Within r²SCAN, a helium interstitial defect in ZnSc2N in Cmcm is found to have a change of the cell's net moment with one He atom added of 0.00 μB.

Tm2TeS2 in Pnma (ISPIN = 1) was studied in r2SCAN+rVV10, where its formation energy equals -2.09 eV per atom.

Al2SbAs(103) surface in I-42d was studied in r2SCAN+rVV10, where its surface energy equals 1.01 J/m².

Ir3Fe13 in Pm-3m was studied in r²SCAN, where its volume equals 12.4 Å³ per atom.

Al4PdTb2Ge2 in I4/mmm was studied in r²SCAN, where its volume equals 19.2 Å³ per atom.

InAu3Mg4 in R-3m was studied in r²SCAN, where its volume equals 18.4 Å³ per atom.

Within r²SCAN, CuMnLaP2 in I-4m2 is found to have a largest atomic moment of 3.45 μB, a magnetisation of 0.00 T, a size of the spin polarisation at Fermi level of 0.00 % and a lead of parallel spins over the best other order of -175 meV per magnetic atom.

Within r2SCAN+rVV10, MgTb2 in I4/mmm is found to have a bulk modulus of 38 GPa.